| formula | space group | system | functional | result |
|---|---|---|---|---|
| ZrNbCN | P3m1 | (11-20) slab, slab thickness = 9.4 Å | DFT (PBE) | work function φ 2.96 eV |
| SnSiGe2 | I-42d | (110) surface, 10.3 Å film, hydrogen-capped | DFT (PBEsol) | z_max − z_min of the non-H nuclei in the slab 8.383 angstrom; shortest distance between non-H atoms 2.382 angstrom |